DFT results

With r²SCAN+rVV10, we obtain for monoclinic Sn3GeS4 in Pm (at 600 K) a median mean free path of heat carriers of 7.2 nm, a median group speed of heat-conducting phonon modes of 1.7 km/s and a median τ of heat-carrying phonons of 4.0 ps.